[DFT-PBEsol] intermetallic MnFeNi in P3m1, #156: formation energy from the elements = 0.01 eV per atom
[vdW-DF-cx] BaCdAsF in P4/nmm, #129: formation energy from the elements = -2.04 eV per atom
[PBEsol+SOC] HfNbSe4, sheet: vacuum work function = 5.01 eV
[DFT-PBE] defect chalcopyrite CdGa2Se4 in I-4, -0.5% biaxial strain in the (001) plane: lattice parameter a = 5.839 Å, c-axis lattice parameter = 11.04 Å, density = 5.008 g/cc, mean nearest-neighbor separation = 2.488 Å, d_min(Cd–first shell) = 2.682 Å, longest Cd–X distance (X = first-shell neighbor) = 2.682 Å [experiment: unstrained CdGa2Se4 (defect chalcopyrite, I-4): density 5.32 g/cm³; unstrained CdGa2Se4 (thiogallate type (defect chalcopyrite), I-4): a = 5.73 Å]